Crystal; Space group; Functional; Result
Cr2O4Si; Fddd; r2SCAN+U; μ_0M 0.00 T
CaO10Ta4; P1; HSE06 hybrid DFT; computed energy band gap 1.05 eV